SrNi4O8 (R-3m) by rMS-RPBEl => electronic density of states near the Fermi level (within about 0.4 eV) 0.508 states/eV per atom, near-E_F spin polarization 52.67 %, largest atomic spin magnetic moment 1.330 Bohr magnetons
RhGaSb (F-43m) by WC => electronic density of states near the Fermi level (within about 0.4 eV) 0.407 states/eV per atom
MgLaZn2In (I-4m2), Ge substituting for In, 1 in 5 by DFT-r2SCAN => electronic density of states near the Fermi level (within about 0.4 eV) 0.454 states/eV per atom
Sn2GeSi9 (P3m1), aluminum substitutional on germanium, substitution level 1/4 by DFT-PBEsol => electronic density of states near the Fermi level (within about 0.4 eV) 0.126 states/eV per atom
LaZrPd6 (P4/mmm), neutral Zr vacancy, 32-atom cell by DFT-r2SCAN (remark: doubtful) => electronic density of states near the Fermi level (within about 0.4 eV) 0.406 states/eV per atom
Cs2NbClI5 (I4mm) by DFT-r2SCAN => electronic density of states near the Fermi level (within about 0.4 eV) 0.783 states/eV per atom
TaNb2CN2 (P3m1), B substituting for C (site 1 of 2), 1 in 8 by DFT-r2SCAN => electronic density of states near the Fermi level (within about 0.4 eV) 0.311 states/eV per atom
AlB2-type yttrium diboride, iridium substitutional on yttrium, substitution level 1/8 by DFT (LDA) => electronic density of states near the Fermi level (within about 0.4 eV) 0.224 states/eV per atom
Mo3ReS4Se4 (Imm2), Sc substituting for Mo (next to 4 S and 2 Se), 1 in 6 by rVV10 (remark: doubtful: the average over energy may be far from the value at the Fermi level itself, and can even change the other way) => electronic density of states near the Fermi level (within about 0.4 eV) 0.234 states/eV per atom
Ti17Sn (Pmmm), middle pair by DFT-r2SCAN => electronic density of states near the Fermi level (within about 0.4 eV) 1.025 states/eV per atom, pair binding energy (negative = bound) -0.001 eV
ordered Hf0.5Ti0.5Al (P4/mmm), neutral hydrogen interstitial defect, 32-atom simulation cell by HISS => electronic density of states near the Fermi level (within about 0.4 eV) 0.430 states/eV per atom
ordered Hf0.25Zr0.25Ti0.5Si2 (Pm), neutral titanium vacancy (site 2 of 2), 24-atom simulation cell by optB88-vdW => electronic density of states near the Fermi level (within about 0.4 eV) 0.302 states/eV per atom
MgHf4S8 (C2/m), P substituting for S (site 2 of 3), 1 in 16 by DFT-HSE06 => electronic density of states near the Fermi level (within about 0.4 eV) 0.274 states/eV per atom
SnMoSe3Te (P3m1) by DFT-r2SCAN => electronic density of states near the Fermi level (within about 0.4 eV) 0.179 states/eV per atom
TaIrCo4 (F-43m) by DFT-PBEsol => electronic density of states near the Fermi level (within about 0.4 eV) 1.361 states/eV per atom, near-E_F spin polarization -47.09 %, largest atomic spin magnetic moment 1.305 Bohr magnetons
Ni7Sn (P-6m2) by DFT-r2SCAN => electronic density of states near the Fermi level (within about 0.4 eV) 1.123 states/eV per atom, near-E_F spin polarization -63.33 %, largest atomic spin magnetic moment 0.802 Bohr magnetons
ordered PtSe0.75S0.25 (Pm-3m) by DFT-HSE06 => electronic density of states near the Fermi level (within about 0.4 eV) 0.370 states/eV per atom
AgCu5P (P4/mmm), neutral antisite copper on the phosphorus sublattice, 28-atom simulation cell by DFT-PBEsol => electronic density of states near the Fermi level (within about 0.4 eV) 0.339 states/eV per atom
La2BiO2 (I4/mmm) by DFT-HSE06 => electronic density of states near the Fermi level (within about 0.4 eV) 0.138 states/eV per atom
Ba5CaSi12 (C2/m), pair in the far arrangement by DFT (LDA) => electronic density of states near the Fermi level (within about 0.4 eV) 0.527 states/eV per atom
Ta6Co7 (R-3m), zinc substitutional on cobalt (6-fold site), substitution level 1/28 by DFT-r2SCAN => electronic density of states near the Fermi level (within about 0.4 eV) 1.051 states/eV per atom
Nb8N (P42/mnm), W substituting for Nb (14-fold site), 1 in 32 by AM05 => electronic density of states near the Fermi level (within about 0.4 eV) 0.855 states/eV per atom
MgMoPd6 (P4/mmm), copper substitutional on palladium (next to 4 Mo and 8 Pd), substitution level 1/24 by r2SCAN+D3(BJ) => electronic density of states near the Fermi level (within about 0.4 eV) 0.465 states/eV per atom, near-E_F spin polarization 31.70 %, total magnetization of the cell 2.951 Bohr magnetons, largest atomic spin magnetic moment 0.689 Bohr magnetons
YZr11 (P6/mmm) by HSE12 => electronic density of states near the Fermi level (within about 0.4 eV) 0.752 states/eV per atom